Computed values

Compound; Symmetry; Case; Theory; Surface formation energy [J/m²]
ε-bismuth trioxide(010) surface; -; outermost layer O, subsurface Bi; DFT (r2SCAN); 0.5
AuY(010) surface; Cmcm, no. 63; outermost layer Y, subsurface Au; DFT (r2SCAN); 1.1
FeSbO2F2(11-1) surface; C2/c, no. 15; outermost layer F, subsurface Sb; r2SCAN+U; 0.5
Al2GeSe(001) surface; I-42d, no. 122; outermost layer a half layer of Al, subsurface GeSe; DFT (r2SCAN); 1.0
CoAsS (cobalt arsenic sulfide); Pmn2_1, no. 31; (110) slab, outermost layer AsS, subsurface 2 Co; DFT (r2SCAN); 0.9
AgYBaSe2S(011) surface; Cmcm, no. 63; outermost layer Ag, subsurface Se; r2SCAN+rVV10; 0.6
BiO2; C2/c; (100) surface, ending in half a plane of Bi over O; DFT (r2SCAN); 0.7
high-temperature trivanadium pentoxide(10-1) surface; C2/c, no. 15; outermost layer a half layer of O, subsurface O and V; DFT (r2SCAN); 1.3
orthorhombic lanthanum scandate(001) surface; Pnma, no. 62; outermost layer 2 O, subsurface O; DFT (r2SCAN); 1.3
ZrGd2O5(001) surface; Cmcm, no. 63; outermost layer Gd, subsurface O; DFT (r2SCAN); 1.3
MgNb2O4; Pbcm; (011) surface, ending in half a plane of Nb over 2 O; DFT (r2SCAN); 2.0
Ba3CdTa2O9 (barium cadmium tantalate); P-3m1, no. 164; (01-12) slab, outermost layer a half layer of O, subsurface BaTa; DFT (r2SCAN); 0.9